Simulation summary

gaseous TaS, name: tantalum monosulfide by ωB97X-D3(BJ) (remark: a ground state's spin is unsure) → Ta-S distance 2.099 Å